Relaxed structures from a DFT study of interstitial N at the coincidence interface of NiAl(110) with N-terminated wurtzite AlN(000-1)

They can include metastable forms and reference structures, such as a clean host or a free molecule. Learned potentials proposed many of the starting structures, and made any amorphous part.

A slab (Al98N45Ni54, net moment 6.8 μB), relaxed in r2SCAN with the first 38 atoms held:
197
Lattice="0 8.0993 0 -11.4542 0 0 0 0 35.66" pbc="T T F"
N -9.78 0.406 13.835
N -4.585 1.871 13.835
N -7.696 2.583 13.781
N -10.831 3.317 13.76
N -2.509 4.079 13.802
N -5.62 4.825 13.829
N -8.712 5.543 13.826
N -0.382 6.274 13.809
N -3.549 7.023 13.772
N -6.683 7.758 13.758
N -1.451 1.138 13.863
Al -2.155 5.847 14.304
Al -3.206 0.655 14.429
Al -6.334 1.389 14.372
Al -9.443 2.183 14.405
Al -10.458 5.036 14.375
Al -5.301 6.611 14.374
Al -1.115 2.923 14.454
Al -4.247 3.633 14.496
Al -7.349 4.309 14.469
Al -8.4 7.311 14.474
Al -0.059 8.02 14.504
Ni -9.267 3.592 16.743
Ni -6.362 7.704 16.664
Ni -3.523 7.71 16.779
Al -7.821 1.606 16.923
Al -4.938 1.633 16.898
Al -2.098 1.623 16.938
Ni -6.432 3.643 16.889
Ni -0.684 3.629 16.87
Ni -3.584 3.658 16.941
Ni -9.199 7.661 16.92
Al -10.706 1.596 16.952
Al -10.674 5.668 17.004
Al -7.819 5.661 16.959
Al -4.978 5.652 16.973
Al -2.094 5.662 17.019
Ni -0.631 7.693 16.954
N -6.326 1.444 6.546
N -4.243 3.665 6.541
N -10.491 5.133 6.515
N -0.078 8.073 6.5
N -3.202 0.723 6.624
N -9.449 2.194 6.629
N -1.124 2.918 6.631
N -7.366 4.394 6.619
N -2.156 5.873 6.639
N -5.283 6.605 6.552
N -8.406 7.347 6.626
Al -9.85 0.407 6.948
Al -1.402 1.105 6.947
Al -4.621 1.936 6.921
Al -5.57 4.859 6.919
Al -0.35 6.331 6.904
Al -6.605 7.796 6.928
Al -7.655 2.588 6.962
Al -10.818 3.434 6.965
Al -2.547 4.087 6.974
Al -8.801 5.559 6.952
Al -3.589 7.039 6.976
N -9.772 0.4 8.892
N -1.465 1.147 8.892
N -4.56 1.859 8.895
N -7.714 2.622 8.901
N -10.828 3.327 8.91
N -2.482 4.087 8.912
N -5.63 4.804 8.892
N -8.729 5.556 8.896
N -0.418 6.29 8.902
N -3.518 7.028 8.92
N -6.675 7.759 8.903
Al -3.197 0.696 9.441
Al -6.317 1.422 9.38
Al -9.447 2.153 9.433
Al -1.121 2.892 9.439
Al -4.247 3.627 9.395
Al -7.361 4.376 9.435
Al -10.489 5.109 9.389
Al -2.142 5.844 9.442
Al -5.292 6.57 9.38
Al -8.406 7.314 9.431
Al -0.08 8.052 9.394
N -6.322 1.446 11.326
N -9.449 2.172 11.346
N -4.25 3.654 11.337
N -10.48 5.123 11.338
N -5.29 6.594 11.326
N -8.425 7.333 11.349
N -0.082 8.081 11.344
N -3.198 0.718 11.366
N -1.13 2.911 11.353
N -7.366 4.388 11.355
N -2.156 5.861 11.37
Al -6.671 7.783 11.837
Al -9.792 0.419 11.903
Al -1.453 1.159 11.92
Al -4.584 1.901 11.886
Al -7.701 2.623 11.862
Al -10.831 3.359 11.855
Al -2.51 4.093 11.882
Al -5.62 4.839 11.889
Al -8.735 5.574 11.894
Al -0.396 6.315 11.871
Al -3.549 7.052 11.851
Ni -9.241 1.585 18.947
Ni -6.387 1.629 18.948
Al -10.67 3.627 18.892
Al -7.841 3.627 18.889
Al -4.979 3.639 18.93
Al -2.097 3.64 18.924
Al -10.67 7.683 18.942
Al -7.788 7.686 18.894
Al -4.975 7.697 18.855
Al -2.123 7.693 18.912
Ni -3.548 1.632 18.975
Ni -0.673 1.607 18.973
Ni -6.402 5.647 19.004
Ni -9.224 5.662 18.997
Ni -3.559 5.669 18.975
Ni -0.652 5.665 18.975
Ni -9.25 3.632 20.927
Ni -0.659 3.635 20.932
Ni -6.383 7.686 20.931
Ni -3.544 7.689 20.938
Al -10.683 1.61 20.961
Al -7.82 1.607 20.959
Al -4.965 1.61 20.965
Al -2.103 1.612 20.974
Ni -6.401 3.637 20.964
Ni -3.534 3.641 20.965
Al -10.684 5.659 20.984
Al -7.824 5.662 20.998
Al -4.961 5.667 20.988
Al -2.099 5.664 20.981
Ni -9.24 7.684 20.977
Ni -0.675 7.688 20.963
Ni -9.257 1.592 22.971
Ni -6.385 1.623 22.966
Ni -3.538 1.623 22.983
Ni -0.662 1.6 22.985
Al -10.684 3.634 22.979
Al -7.842 3.631 22.976
Al -4.968 3.635 22.986
Al -2.073 3.639 22.981
Ni -6.388 5.638 23.004
Ni -3.53 5.648 23.006
Ni -9.267 5.671 23.023
Ni -0.659 5.669 23.013
Al -10.688 7.683 22.987
Al -7.8 7.684 22.998
Al -4.966 7.685 23.001
Al -2.119 7.683 23.002
Al -10.681 1.643 25.008
Al -7.811 1.602 24.968
Al -4.973 1.618 25.014
Al -2.122 1.604 24.973
Ni -9.233 3.632 25.004
Ni -6.43 3.645 25.013
Ni -3.524 3.645 24.973
Ni -0.646 3.633 25.028
Al -7.818 5.669 24.999
Al -4.97 5.667 25.027
Al -2.102 5.676 25.016
Ni -9.262 7.683 25.015
Ni -0.634 7.685 25.012
Al -10.677 5.62 25.066
Ni -6.383 7.688 25.082
Ni -3.585 7.687 25.086
Ni -9.247 1.579 26.913
Ni -0.708 1.652 26.92
Ni -3.536 1.626 27.02
Ni -6.427 1.687 26.979
Al -4.946 3.651 26.958
Al -2.107 3.666 26.983
Ni -6.45 5.634 27.014
Ni -9.169 5.704 27.003
Ni -0.665 5.669 27.014
Al -2.068 7.698 26.981
Al -7.938 3.557 27.135
Ni -10.584 3.655 27.095
Ni -3.569 5.69 27.054
Al -10.633 7.69 27.091
Al -7.841 7.731 27.081
Al -5.046 7.717 27.195
Al -10.732 1.787 28.813
Ni -3.561 3.679 28.931
Ni -0.764 3.686 28.861
Ni -6.186 3.754 28.89
Ni -0.7 7.739 28.896
Al -10.653 5.572 28.968
Ni -3.203 7.737 29.019
Al -5.048 1.55 29.089
Al -2.058 1.713 29.147
Al -7.934 5.378 29.063
Al -5.027 5.849 29.145
Al -2.049 5.656 29.157
N -5.089 7.754 29.199

A slab (Al98N45Ni54, net moment 6.8 μB), relaxed in r2SCAN with the first 38 atoms held:
197
Lattice="0 8.0993 0 -11.4542 0 0 0 0 35.66" pbc="T T F"
N -9.78 0.406 13.835
N -4.585 1.871 13.835
N -7.696 2.583 13.781
N -10.831 3.317 13.76
N -2.509 4.079 13.802
N -5.62 4.825 13.829
N -8.712 5.543 13.826
N -0.382 6.274 13.809
N -3.549 7.023 13.772
N -6.683 7.758 13.758
N -1.451 1.138 13.863
Al -2.155 5.847 14.304
Al -3.206 0.655 14.429
Al -6.334 1.389 14.372
Al -9.443 2.183 14.405
Al -10.458 5.036 14.375
Al -5.301 6.611 14.374
Al -1.115 2.923 14.454
Al -4.247 3.633 14.496
Al -7.349 4.309 14.469
Al -8.4 7.311 14.474
Al -0.059 8.02 14.504
Ni -9.267 3.592 16.743
Ni -6.362 7.704 16.664
Ni -3.523 7.71 16.779
Al -7.821 1.606 16.923
Al -4.938 1.633 16.898
Al -2.098 1.623 16.938
Ni -6.432 3.643 16.889
Ni -0.684 3.629 16.87
Ni -3.584 3.658 16.941
Ni -9.199 7.661 16.92
Al -10.706 1.596 16.952
Al -10.674 5.668 17.004
Al -7.819 5.661 16.959
Al -4.978 5.652 16.973
Al -2.094 5.662 17.019
Ni -0.631 7.693 16.954
N -6.326 1.444 6.547
N -4.243 3.665 6.541
N -10.491 5.133 6.515
N -0.078 8.073 6.501
N -3.202 0.723 6.624
N -9.449 2.194 6.629
N -1.124 2.918 6.631
N -7.367 4.394 6.619
N -2.156 5.873 6.639
N -5.283 6.605 6.552
N -8.406 7.347 6.626
Al -9.849 0.407 6.948
Al -1.403 1.105 6.947
Al -4.621 1.936 6.921
Al -5.57 4.859 6.919
Al -0.35 6.331 6.905
Al -6.605 7.796 6.928
Al -7.655 2.588 6.962
Al -10.818 3.434 6.965
Al -2.547 4.087 6.974
Al -8.801 5.559 6.953
Al -3.588 7.039 6.976
N -9.772 0.4 8.892
N -1.465 1.147 8.892
N -4.56 1.859 8.895
N -7.714 2.622 8.902
N -10.828 3.327 8.91
N -2.482 4.087 8.911
N -5.63 4.804 8.892
N -8.729 5.556 8.896
N -0.418 6.289 8.902
N -3.518 7.028 8.92
N -6.675 7.759 8.903
Al -3.197 0.696 9.441
Al -6.317 1.422 9.38
Al -9.447 2.153 9.433
Al -1.122 2.893 9.439
Al -4.247 3.627 9.395
Al -7.361 4.376 9.434
Al -10.489 5.109 9.389
Al -2.142 5.844 9.442
Al -5.292 6.57 9.38
Al -8.406 7.314 9.431
Al -0.08 8.052 9.394
N -6.322 1.446 11.326
N -9.449 2.172 11.346
N -4.25 3.654 11.337
N -10.48 5.123 11.338
N -5.29 6.594 11.326
N -8.425 7.332 11.349
N -0.082 8.081 11.344
N -3.198 0.718 11.365
N -1.13 2.911 11.353
N -7.366 4.388 11.355
N -2.156 5.861 11.37
Al -6.671 7.782 11.837
Al -9.792 0.419 11.903
Al -1.453 1.158 11.92
Al -4.584 1.901 11.886
Al -7.701 2.623 11.862
Al -10.831 3.359 11.855
Al -2.51 4.093 11.883
Al -5.62 4.839 11.889
Al -8.735 5.573 11.894
Al -0.396 6.315 11.871
Al -3.549 7.052 11.851
Al -10.671 3.627 18.89
Al -7.84 3.625 18.89
Al -4.98 3.638 18.931
Al -2.097 3.64 18.925
Al -10.669 7.684 18.942
Al -7.79 7.686 18.893
Al -4.976 7.698 18.853
Al -2.12 7.695 18.914
Ni -9.24 1.585 18.954
Ni -6.389 1.627 18.952
Ni -3.548 1.631 18.982
Ni -0.671 1.608 18.975
Ni -6.402 5.645 18.997
Ni -9.224 5.66 18.99
Ni -3.56 5.671 18.973
Ni -0.652 5.665 18.973
Ni -9.249 3.634 20.923
Ni -0.655 3.637 20.932
Ni -6.389 7.68 20.921
Ni -3.548 7.693 20.937
Al -10.677 1.612 20.968
Al -7.822 1.607 20.971
Al -4.974 1.611 20.971
Al -2.097 1.613 20.977
Ni -6.405 3.633 20.971
Ni -3.535 3.64 20.967
Al -10.682 5.662 20.978
Al -7.827 5.661 20.99
Al -4.963 5.665 20.979
Al -2.098 5.667 20.975
Ni -9.238 7.685 20.978
Ni -0.666 7.692 20.966
Ni -9.252 1.603 22.996
Ni -6.398 1.639 22.989
Ni -3.543 1.614 22.977
Ni -0.644 1.599 22.992
Al -10.679 3.636 22.981
Al -7.845 3.64 22.988
Al -4.97 3.643 22.994
Al -2.073 3.638 22.976
Ni -9.268 5.677 23.005
Ni -6.39 5.65 22.981
Ni -3.531 5.659 22.989
Ni -0.656 5.678 22.999
Al -10.67 7.69 23.004
Al -7.806 7.695 23.001
Al -4.979 7.691 22.992
Al -2.113 7.687 22.995
Al -10.672 1.643 25.043
Al -7.81 1.619 25.006
Al -4.981 1.626 25.005
Al -2.113 1.6 24.955
Ni -9.249 3.641 25.031
Ni -3.509 3.643 24.978
Ni -0.647 3.63 25.015
Ni -6.435 3.668 25.042
Al -10.693 5.63 25.042
Al -7.837 5.679 24.966
Al -4.962 5.674 25.005
Al -2.099 5.68 24.993
Ni -0.617 7.689 25.014
Ni -9.224 7.689 25.078
Ni -6.401 7.712 25.088
Ni -3.598 7.688 25.053
Ni -0.738 1.613 26.936
Ni -6.477 5.491 26.886
Ni -9.233 1.543 26.968
Ni -3.526 1.58 26.973
Ni -6.382 1.69 27.005
Al -4.898 3.652 26.969
Al -2.09 3.651 26.969
Ni -9.234 5.663 26.965
Ni -3.512 5.726 27.036
Ni -0.681 5.674 27.007
Al -2.068 7.693 26.965
Ni -10.632 3.617 27.094
Al -10.627 7.677 27.12
Al -7.987 3.532 27.196
Al -7.802 7.718 27.223
Al -5.111 7.679 27.22
N -6.553 6.822 28.405
Al -10.766 1.817 28.825
Ni -6.213 3.63 28.854
Ni -3.486 3.722 28.928
Ni -0.829 3.693 28.893
Al -10.649 5.496 28.922
Ni -3.392 7.732 28.891
Ni -0.719 7.74 28.899
Al -4.847 1.669 29.043
Al -7.789 5.494 29.041
Al -5.029 5.736 29.056
Al -2.099 1.661 29.169
Al -2.076 5.728 29.179

A slab (Al98N45Ni54, net moment 3.8 μB), relaxed in r2SCAN with the first 38 atoms held:
197
Lattice="0 8.0993 0 -11.4542 0 0 0 0 35.66" pbc="T T F"
N -9.78 0.406 13.835
N -4.585 1.871 13.835
N -7.696 2.583 13.781
N -10.831 3.317 13.76
N -2.509 4.079 13.802
N -5.62 4.825 13.829
N -8.712 5.543 13.826
N -0.382 6.274 13.809
N -3.549 7.023 13.772
N -6.683 7.758 13.758
N -1.451 1.138 13.863
Al -2.155 5.847 14.304
Al -3.206 0.655 14.429
Al -6.334 1.389 14.372
Al -9.443 2.183 14.405
Al -10.458 5.036 14.375
Al -5.301 6.611 14.374
Al -1.115 2.923 14.454
Al -4.247 3.633 14.496
Al -7.349 4.309 14.469
Al -8.4 7.311 14.474
Al -0.059 8.02 14.504
Ni -9.267 3.592 16.743
Ni -6.362 7.704 16.664
Ni -3.523 7.71 16.779
Al -7.821 1.606 16.923
Al -4.938 1.633 16.898
Al -2.098 1.623 16.938
Ni -6.432 3.643 16.889
Ni -0.684 3.629 16.87
Ni -3.584 3.658 16.941
Ni -9.199 7.661 16.92
Al -10.706 1.596 16.952
Al -10.674 5.668 17.004
Al -7.819 5.661 16.959
Al -4.978 5.652 16.973
Al -2.094 5.662 17.019
Ni -0.631 7.693 16.954
N -0.996 2.894 4.196
N -0.876 2.876 5.284
N -3.178 0.774 6.508
N -9.399 2.155 6.482
N -4.301 3.676 6.476
N -10.516 5.106 6.504
N -0.043 8.055 6.535
N -6.293 1.45 6.642
N -7.401 4.403 6.63
N -2.156 5.951 6.557
N -5.288 6.61 6.567
N -8.403 7.356 6.63
Al -9.821 0.467 6.935
Al -4.497 1.943 6.925
Al -5.608 4.855 6.919
Al -8.826 5.587 6.947
Al -0.39 6.292 6.901
Al -3.56 7.121 6.863
Al -1.504 0.793 7.048
Al -7.729 2.598 6.966
Al -10.508 3.418 7.004
Al -2.807 4.392 7.043
Al -6.618 7.756 6.988
N -9.761 0.382 8.906
N -1.441 1.151 8.889
N -4.592 1.873 8.901
N -7.685 2.617 8.91
N -10.847 3.32 8.863
N -2.486 4.068 8.865
N -5.634 4.821 8.894
N -8.731 5.549 8.894
N -0.403 6.291 8.925
N -3.535 7.033 8.915
N -6.675 7.776 8.919
Al -3.215 0.697 9.402
Al -6.316 1.433 9.438
Al -9.437 2.135 9.403
Al -1.125 2.892 9.435
Al -4.267 3.626 9.408
Al -7.356 4.376 9.438
Al -10.498 5.11 9.393
Al -2.143 5.863 9.399
Al -5.277 6.579 9.391
Al -8.413 7.309 9.442
Al -0.05 8.042 9.414
N -3.197 0.724 11.349
N -9.451 2.175 11.329
N -1.13 2.916 11.341
N -4.249 3.657 11.338
N -10.477 5.114 11.337
N -5.294 6.596 11.334
N -6.323 1.444 11.355
N -7.365 4.388 11.358
N -2.158 5.856 11.351
N -8.422 7.328 11.356
N -0.081 8.082 11.357
Al -3.545 7.054 11.835
Al -6.672 7.778 11.85
Al -9.791 0.421 11.901
Al -1.455 1.159 11.916
Al -4.578 1.9 11.89
Al -7.706 2.626 11.865
Al -10.831 3.356 11.857
Al -2.509 4.099 11.883
Al -5.621 4.842 11.893
Al -8.735 5.57 11.897
Al -0.4 6.311 11.861
Ni -9.24 1.586 18.946
Ni -6.389 1.629 18.949
Al -10.67 3.628 18.893
Al -7.84 3.628 18.891
Al -4.98 3.64 18.932
Al -2.098 3.641 18.926
Al -10.669 7.684 18.941
Al -7.789 7.687 18.893
Al -4.976 7.698 18.853
Al -2.121 7.695 18.91
Ni -3.549 1.633 18.978
Ni -0.672 1.609 18.973
Ni -6.403 5.649 19.004
Ni -9.223 5.662 18.997
Ni -3.56 5.671 18.975
Ni -0.651 5.666 18.977
Ni -9.248 3.633 20.929
Ni -0.658 3.637 20.934
Ni -6.388 7.688 20.926
Ni -3.546 7.69 20.931
Al -10.68 1.613 20.96
Al -7.822 1.609 20.961
Al -4.969 1.613 20.965
Al -2.101 1.614 20.971
Ni -6.405 3.638 20.971
Ni -3.535 3.642 20.97
Al -10.68 5.66 20.985
Al -7.826 5.663 21
Al -4.965 5.666 20.987
Al -2.097 5.665 20.98
Ni -9.239 7.687 20.975
Ni -0.668 7.69 20.959
Ni -9.254 1.596 22.976
Ni -6.393 1.619 22.971
Ni -3.541 1.618 22.976
Ni -0.655 1.602 22.976
Al -10.679 3.636 22.981
Al -7.843 3.633 22.989
Al -4.972 3.637 22.993
Al -2.075 3.64 22.985
Ni -6.396 5.645 23.006
Ni -9.265 5.672 23.029
Ni -3.531 5.652 22.997
Ni -0.65 5.671 23.011
Al -10.682 7.685 22.992
Al -7.809 7.686 23
Al -4.972 7.686 22.987
Al -2.109 7.684 22.986
Al -10.679 1.642 25.008
Al -7.815 1.607 24.989
Al -4.985 1.623 25.012
Al -2.111 1.611 24.951
Ni -9.237 3.635 25.023
Ni -6.437 3.647 25.034
Ni -3.533 3.646 24.987
Ni -0.629 3.636 25.029
Al -7.821 5.673 25.018
Al -4.976 5.672 25.018
Al -2.094 5.677 24.999
Ni -9.261 7.686 25.034
Ni -3.569 7.693 25.028
Ni -0.629 7.687 25.016
Al -10.677 5.626 25.076
Ni -6.394 7.695 25.058
Ni -9.27 1.587 26.932
Ni -0.711 1.636 26.917
Ni -3.509 1.614 26.969
Ni -6.427 1.669 27.029
Al -4.937 3.662 26.974
Al -2.095 3.667 26.963
Ni -9.183 5.715 27.022
Ni -6.439 5.67 27.038
Ni -3.54 5.714 27.007
Ni -0.679 5.694 27.029
Al -2.088 7.706 26.977
Ni -10.608 3.663 27.11
Al -10.638 7.697 27.112
Al -7.828 7.742 27.111
Al -5.035 7.718 27.13
Al -7.941 3.567 27.151
Al -10.779 1.824 28.825
Ni -6.197 3.733 28.889
Ni -3.488 3.685 28.912
Ni -0.831 3.695 28.883
Ni -3.461 7.733 28.909
Ni -0.74 7.741 28.895
Al -4.913 1.663 29.024
Al -10.663 5.523 28.967
Al -7.891 5.432 29.06
Al -4.91 5.719 29.1
Al -2.112 1.65 29.152
Al -2.1 5.724 29.172

A slab (Al98N44Ni54, net moment 6.8 μB), relaxed in r2SCAN with the first 38 atoms held:
196
Lattice="0 8.0993 0 -11.4542 0 0 0 0 35.66" pbc="T T F"
N -9.78 0.406 13.835
N -4.585 1.871 13.835
N -7.696 2.583 13.781
N -10.831 3.317 13.76
N -2.509 4.079 13.802
N -5.62 4.825 13.829
N -8.712 5.543 13.826
N -0.382 6.274 13.809
N -3.549 7.023 13.772
N -6.683 7.758 13.758
N -1.451 1.138 13.863
Al -2.155 5.847 14.304
Al -3.206 0.655 14.429
Al -6.334 1.389 14.372
Al -9.443 2.183 14.405
Al -10.458 5.036 14.375
Al -5.301 6.611 14.374
Al -1.115 2.923 14.454
Al -4.247 3.633 14.496
Al -7.349 4.309 14.469
Al -8.4 7.311 14.474
Al -0.059 8.02 14.504
Ni -9.267 3.592 16.743
Ni -6.362 7.704 16.664
Ni -3.523 7.71 16.779
Al -7.821 1.606 16.923
Al -4.938 1.633 16.898
Al -2.098 1.623 16.938
Ni -6.432 3.643 16.889
Ni -0.684 3.629 16.87
Ni -3.584 3.658 16.941
Ni -9.199 7.661 16.92
Al -10.706 1.596 16.952
Al -10.674 5.668 17.004
Al -7.819 5.661 16.959
Al -4.978 5.652 16.973
Al -2.094 5.662 17.019
Ni -0.631 7.693 16.954
N -3.203 0.719 6.545
N -9.449 2.191 6.513
N -4.242 3.659 6.536
N -10.492 5.132 6.515
N -6.325 1.45 6.626
N -1.115 2.928 6.632
N -7.364 4.403 6.623
N -2.161 5.88 6.636
N -5.282 6.601 6.553
N -8.406 7.348 6.624
N -0.083 8.072 6.624
Al -4.528 1.914 6.92
Al -10.764 3.387 6.903
Al -5.562 4.852 6.921
Al -3.58 7.092 6.934
Al -9.777 0.489 6.953
Al -1.505 1.142 6.968
Al -7.76 2.616 6.955
Al -2.549 4.094 6.968
Al -8.806 5.562 6.951
Al -0.362 6.263 6.961
Al -6.614 7.743 6.965
N -9.791 0.38 8.894
N -1.438 1.14 8.903
N -4.584 1.864 8.895
N -7.688 2.613 8.9
N -10.836 3.342 8.899
N -2.482 4.083 8.909
N -5.63 4.81 8.892
N -8.723 5.554 8.895
N -0.422 6.304 8.909
N -3.52 7.016 8.914
N -6.676 7.777 8.905
Al -3.198 0.689 9.399
Al -6.317 1.433 9.429
Al -9.453 2.158 9.381
Al -1.109 2.897 9.436
Al -4.251 3.629 9.392
Al -7.355 4.371 9.434
Al -10.486 5.103 9.386
Al -2.156 5.843 9.442
Al -5.282 6.571 9.379
Al -8.414 7.312 9.434
Al -0.077 8.055 9.447
N -3.198 0.72 11.347
N -6.322 1.444 11.348
N -9.449 2.171 11.323
N -4.251 3.655 11.336
N -10.48 5.126 11.336
N -5.293 6.595 11.325
N -8.422 7.333 11.348
N -1.13 2.912 11.353
N -7.366 4.387 11.355
N -2.154 5.86 11.37
N -0.082 8.078 11.368
Al -10.829 3.357 11.846
Al -3.548 7.055 11.844
Al -6.671 7.779 11.846
Al -9.788 0.425 11.903
Al -1.458 1.161 11.919
Al -4.579 1.901 11.887
Al -7.708 2.624 11.861
Al -2.51 4.093 11.881
Al -5.62 4.838 11.889
Al -8.735 5.573 11.893
Al -0.397 6.311 11.881
Ni -9.24 1.586 18.946
Ni -6.389 1.629 18.948
Al -10.67 3.628 18.893
Al -7.84 3.628 18.891
Al -4.98 3.64 18.932
Al -2.098 3.641 18.926
Al -10.669 7.684 18.941
Al -7.789 7.687 18.893
Al -4.976 7.698 18.853
Al -2.121 7.695 18.911
Ni -3.549 1.632 18.978
Ni -0.672 1.609 18.973
Ni -6.403 5.649 19.004
Ni -9.223 5.662 18.997
Ni -3.56 5.671 18.975
Ni -0.651 5.666 18.977
Ni -9.248 3.633 20.929
Ni -0.658 3.637 20.934
Ni -6.388 7.688 20.926
Ni -3.546 7.69 20.931
Al -10.68 1.612 20.96
Al -7.822 1.609 20.961
Al -4.969 1.613 20.965
Al -2.101 1.614 20.971
Ni -6.405 3.638 20.971
Ni -3.535 3.642 20.969
Al -10.68 5.66 20.985
Al -7.826 5.663 21
Al -4.965 5.666 20.987
Al -2.097 5.665 20.98
Ni -9.239 7.687 20.976
Ni -0.668 7.69 20.959
Ni -9.254 1.596 22.976
Ni -6.393 1.619 22.971
Ni -3.541 1.618 22.976
Ni -0.655 1.602 22.976
Al -10.679 3.636 22.981
Al -7.843 3.633 22.989
Al -4.972 3.637 22.993
Al -2.075 3.64 22.985
Ni -6.396 5.645 23.006
Ni -9.265 5.672 23.029
Ni -3.532 5.652 22.997
Ni -0.65 5.671 23.011
Al -10.682 7.685 22.992
Al -7.809 7.686 23
Al -4.972 7.686 22.987
Al -2.109 7.684 22.986
Al -10.679 1.642 25.008
Al -7.815 1.607 24.989
Al -4.985 1.622 25.012
Al -2.111 1.611 24.951
Ni -9.237 3.635 25.023
Ni -6.437 3.647 25.034
Ni -3.533 3.646 24.987
Ni -0.629 3.636 25.029
Al -7.821 5.673 25.018
Al -4.976 5.672 25.018
Al -2.094 5.677 24.999
Ni -9.261 7.686 25.034
Ni -3.569 7.693 25.028
Ni -0.629 7.687 25.016
Al -10.677 5.626 25.076
Ni -6.394 7.695 25.058
Ni -9.27 1.586 26.932
Ni -0.711 1.636 26.917
Ni -3.509 1.614 26.969
Ni -6.427 1.668 27.029
Al -4.937 3.662 26.974
Al -2.095 3.667 26.963
Ni -9.183 5.715 27.022
Ni -6.44 5.67 27.038
Ni -3.54 5.714 27.007
Ni -0.679 5.694 27.029
Al -2.088 7.706 26.977
Ni -10.608 3.663 27.11
Al -10.638 7.696 27.112
Al -7.828 7.742 27.11
Al -5.035 7.718 27.13
Al -7.941 3.566 27.151
Al -10.779 1.824 28.825
Ni -6.197 3.733 28.888
Ni -3.488 3.685 28.912
Ni -0.831 3.694 28.883
Ni -3.461 7.733 28.909
Ni -0.74 7.74 28.895
Al -4.913 1.663 29.024
Al -10.663 5.523 28.967
Al -7.891 5.432 29.06
Al -4.91 5.719 29.1
Al -2.112 1.65 29.152
Al -2.1 5.723 29.172
